{"compound": "*CH3CNHCH → *CH3CNHC + *H over Ru(0001)", "method": "harmonic transition-state theory on r2SCAN+rVV10//rev-vdW-DF2", "remark": "the same calculation in rev-vdW-DF2 missed its lab check on barriers", "log10 of the rate constant of the forward reaction in s⁻¹ at 200 °C": 11.1, "log10 of the rate constant of the forward reaction in s⁻¹ at 300 °C": 11.4, "log10 of the rate constant of the forward reaction in s⁻¹ at 400 °C": 11.7, "log10(k_rev/s⁻¹) at 300 °C, per site at unit coverages": 6.7}
{"compound": "*MoO(OH)I2 → *MoO2I2 + *H over Mo(110)", "method": "harmonic transition-state theory on optB88-vdW//rev-vdW-DF2", "remark": "the same calculation in rev-vdW-DF2 missed its lab check on barriers", "log10 of the rate constant of the forward reaction in s⁻¹ at 200 °C": 7.6, "log10 of the rate constant of the forward reaction in s⁻¹ at 300 °C": 8.5, "log10 of the rate constant of the forward reaction in s⁻¹ at 400 °C": 9.1, "log10(k_rev/s⁻¹) at 300 °C, per site at unit coverages": -0.9}